| Compound | Space group | System | Functional | Remark | Result |
|---|---|---|---|---|---|
| theta-Al2O3 | - | H_i–N_O center, charge +1, spin 1/2, on the O site with 3 Al at a mean 1.79 Å, about C1 symmetry, nucleus: Al with 5 O at 1.87 to 2.03 Å and 1 N at 1.91 Å, 1.91 Å from the atom with the most spin | r2SCAN on HSE06 geometries | this charge is never the stable one | ²⁷Al C_Q -6.62 MHz; Voronoi spin population of the atom -0.004 electrons |
| wurtzite AlN | P63mc, hexagonal | Ca_Al–Be_Al center, charge -1, spin 1/2, about C1 symmetry, nucleus: Al with 4 N at 1.86 to 1.90 Å, 1.9 Å from the atom with the most spin | HSE | - | ²⁷Al C_Q -4.37 MHz; nuclear quadrupole coupling asymmetry η 0.52; Voronoi spin population of the atom -0.001 electrons; s-orbital spin population in the atom's PAW sphere -0.003 electrons; N_p↑ − N_p↓ in the atom's PAW sphere -0.006 electrons; d contribution to the site's PAW-sphere spin magnetisation 0.004 electrons |